DFT results

(Zn, Ti)-codoped w-AlN with Zn on 4.17% and Ti on 4.17% of cation sites, zero pressure, one Al44Zn2Ti2N48 SQS, single-domain state
functional: r2SCAN+rVV10
remark: not checked against measurements
e33 piezoelectric coefficient: 1.54 C/m2
e31 piezoelectric coefficient: -0.58 C/m2
e15 piezoelectric coefficient: -0.29 C/m2
substrate-clamped piezoelectric coefficient (e31,f): -1.06 C/m2

Pca2₁ ZrO2 with 6.25% Sb on cation sites, compensated by vacancies on 1.56% of O sites, 0 GPa, Zr30Sb2O63 quasirandom supercell, single configuration, single domain, 1-axis on the long axis, 3-axis on the polarization vector as defined from cubic fluorite
functional: HSE06
remark: not checked against measurements
e33 piezoelectric coefficient: -1.14 C/m2
e31 piezoelectric coefficient: -1.84 C/m2
e32 piezoelectric coefficient: -1.56 C/m2
e15 piezoelectric coefficient: -0.36 C/m2
e24 piezoelectric coefficient: 0.61 C/m2